Calculated properties

Formula; Symmetry; System; Method; Remark; Result
TiSn3Se8; P2/m; uniaxial strain ∥ [100]: +2.4%; rVV10; without LO-TO splitting; highest optical phonon frequency at Γ 238 1/cm
Y2HfGa5; I4mm; -; LDA; -; enthalpy of formation -0.59 eV atom⁻¹
ZnAlAsSe; R3m; -1.5% isotropic strain within the (0001) plane; B3LYP; -; theoretical electronic band gap 2.83 eV
SrNi2F6; P-31m; -; r²SCAN; -; enthalpy of formation -2.90 eV atom⁻¹
Mn2GeSiAs4; I-4; -; BLYP; not the ground state; "density of states within about 0.4 eV of the Fermi energy 0.505 states/eV per atom; spin polarisation near the Fermi level -24.55 %; largest local spin magnetic moment μ_spin 4.033 Bohr magnetons"
YScAs2O8; I-4m2; -; MACE-MPA-0 (machine-learned potential); -; volume per atom 12.9 Å3/atom
Cs2Al2As2S; C2/m; in the Cs2Al2P2S lattice; GGA-PBEsol; without LO-TO splitting; highest optical phonon frequency at Γ 429 1/cm
FeC2N2Se2; C2/m; -; rVV10; not the ground state; "density of states within about 0.4 eV of the Fermi energy 0.469 states/eV per atom; spin polarisation near the Fermi level -57.82 %; Voigt–Reuss–Hill shear modulus 11.86 GPa; VRH Young's modulus 30.59 GPa; largest normal-mode wavenumber at the simulation cell's Brillouin-zone center 2047 1/cm; largest local spin magnetic moment μ_spin 3.188 Bohr magnetons"